{"compound": "amorphous In-Ga-Zn-O (In:Ga:Zn = 2:3:1)", "system": "O atom (bonded to 2 In and 1 Ga; 3.71 Å from the defect) at interstitial H (charge +1; as a hydroxyl; nearest metals Ga at 2.4 Å, In at 2.5 Å, Ga at 2.5 Å, Ga at 2.8 Å and Ga at 3.0 Å)", "method": "r2SCAN meta-GGA", "remark": "not checked against measurements; a learned potential made the glass; includes a lasting rearrangement of the glass; without the cell's charged background, about 0.2 eV higher per unit of positive charge; with the core hole its sign may differ", "initial-state chemical shift of the O 1s binding energy from its mean in the defect-free film [eV]": 0.08, "change in the atom's initial-state O 1s binding energy on introducing the defect [eV]": 0.35}
{"compound": "amorphous gallium-zinc oxide (1:1 Ga:Zn)", "system": "O atom (neighbours Ga at 1.85 Å (which has 4 O), Ga at 1.87 Å (4 O), Zn at 2.07 Å (5 O); 2.59 Å from the defect) at interstitial H (charge -1; as H on metal; nearest metals Zn at 1.7 Å, Zn at 1.7 Å, Ga at 2.6 Å, Ga at 3.0 Å and Zn at 3.4 Å)", "method": "r2SCAN meta-GGA", "remark": "not checked against measurements; a learned potential made the glass; the structure isn't a minimum in HSE06; usually not the lowest form at this charge; without the cell's charged background, about 0.2 eV higher per unit of positive charge; with the core hole its sign may differ", "initial-state chemical shift of the O 1s binding energy from its mean in the defect-free film [eV]": 0.07, "change in the atom's initial-state O 1s binding energy on introducing the defect [eV]": -0.39}
{"compound": "amorphous In-Ga-Zn-O (In:Ga:Zn = 5:1:6)", "system": "O atom (bonded to 3 In; 3.56 Å from the defect) at interstitial H (charge -1; as H on metal; nearest metals Zn at 1.6 Å, In at 2.0 Å, In at 3.3 Å, In at 3.3 Å and Zn at 3.4 Å)", "method": "r2SCAN meta-GGA", "remark": "not checked against measurements; a learned potential made the glass; usually not the lowest form at this charge; without the cell's charged background, about 0.2 eV higher per unit of positive charge; with the core hole its sign may differ", "initial-state chemical shift of the O 1s binding energy from its mean in the defect-free film [eV]": -0.17, "change in the atom's initial-state O 1s binding energy on introducing the defect [eV]": 0.12}
{"compound": "amorphous In-Ga-Zn-O (In:Ga:Zn = 3:2:1)", "system": "O atom (bonded to 3 Ga; 3.07 Å from the defect) at an O vacancy (charge 0; the missing O was bonded to 1 In, 1 Ga and 1 Zn; nearest metals Zn at 2.1 Å, In at 2.3 Å, Ga at 2.5 Å, Ga at 2.6 Å and Zn at 3.2 Å)", "method": "r2SCAN meta-GGA", "remark": "not checked against measurements; a learned potential made the glass; with the core hole its sign may differ", "initial-state chemical shift of the O 1s binding energy from its mean in the defect-free film [eV]": 0.38, "change in the atom's initial-state O 1s binding energy on introducing the defect [eV]": -0.04}